formula & space group & system & theory & result \\
\hline
HfSi$_8$Ti$_3$ & Amm2, #38 & - & PET-OMAD-S (machine-learned potential) & lowest optical phonon at the zone centre (negative if imaginary) 154.8 cm⁻¹ \\
W4S7Se & P3m1 & - & PBE+D3(BJ) & electron effective mass 0.54 electron masses \\
Hg2SeTe & P3m1 & -1.2% uniaxial strain along [11-20] & r²SCAN & calculated band gap 0.00 eV \\
LiCu3In2 & P-3m1 & - & PET-MAD-S 1.6 (machine-learned potential) & bulk modulus 64 GPa \\